Computed values

According to DFT-r2SCAN, LaPt4B4 [P42/n] has a ΔEf of -0.56 eV atom⁻¹.

At the r²SCAN+U level, manganese(IV) oxide [P2/m] shows a ΔEf of -1.80 eV atom⁻¹. In experiments on MnO2 (β, P42/mnm), the formation enthalpy is -520 kJ/mol, or -1.796 eV/atom (298.15 K).

At the DFT-PBE level, LiBaVS4 [Ama2] shows a ΔEf of -1.34 eV atom⁻¹.

At the DFT (LDA) level, LiNi3Si [R3m] shows a ΔEf of -0.45 eV atom⁻¹.

According to DFT-r2SCAN, LiFeS2 [I222] has a ΔEf of -0.90 eV atom⁻¹.

At the DFT-r2SCAN level, Ba4PdH2F6 [I4/mmm] shows a ΔEf of -3.06 eV atom⁻¹.

At the r²SCAN+rVV10 level, plumbous chloride [Fm-3m] shows a ΔEf of -1.43 eV atom⁻¹. In experiments on PbCl2 (C23, Pnma), the formation enthalpy is -359.1 kJ/mol, or -1.241 eV/atom (298 K).

At the DFT-r2SCAN level, Ca6Ni8Zn15 [Fm-3m] shows a ΔEf of -0.24 eV atom⁻¹.

At the DFT-r2SCAN level, Mg2ScCr3S8 [R-3m] shows a ΔEf of -1.43 eV atom⁻¹.

According to DFT-r2SCAN, AgBaYSe3 [Cmcm] has a ΔEf of -1.81 eV atom⁻¹.

According to DFT-r2SCAN, LaNi9Si2 [I41/amd] has a ΔEf of -0.43 eV atom⁻¹.

According to DFT-PBE, KCu2VS4 [P-42m] has a ΔEf of -0.81 eV atom⁻¹.

According to r²SCAN+rVV10, SrTaS3 [Pma2] has a ΔEf of -1.63 eV atom⁻¹.

At the DFT-r2SCAN level, ScNi5 [F-43m] shows a ΔEf of -0.23 eV atom⁻¹.

According to r²SCAN+rVV10, Mn2OF3 [C2/m] has a ΔEf of -2.66 eV atom⁻¹.

At the DFT-r2SCAN level, rubidium hexafluorophosphate [P63/mmc] shows a ΔEf of -3.02 eV atom⁻¹.

At the DFT-r2SCAN level, LaCoAs2 [P4/nmm] (without spin polarization) shows a ΔEf of -0.89 eV atom⁻¹.

According to DFT-r2SCAN, Lu2BiZrO4 [P4/mmm] has a ΔEf of -3.15 eV atom⁻¹.

According to r²SCAN+rVV10, caesium tin iodide [R-3m] has a ΔEf of -1.04 eV atom⁻¹.

At the DFT-PBE level, rocksalt neodymium(III) nitride shows a ΔEf of -1.32 eV atom⁻¹. When it is measured, the formation enthalpy is -327 kJ/mol (rock salt).

According to r²SCAN+rVV10, ZnSi2O2N2 [R-3m] has a ΔEf of -1.74 eV atom⁻¹.

At the r²SCAN+rVV10 level, TaI4Br [Pmmn] shows a ΔEf of -0.56 eV atom⁻¹.

According to DFT-PBE, sodium aluminum hexafluoride [P21/c] has a ΔEf of -3.12 eV atom⁻¹. As measured, Na3AlF6 (P21/c) has a formation enthalpy of -3309.5 kJ/mol, or -3.4301 eV/atom (cryolite, 298 K).

At the PBE+U level, Sr2FeOsO6 [P-1] shows a ΔEf of -2.21 eV atom⁻¹.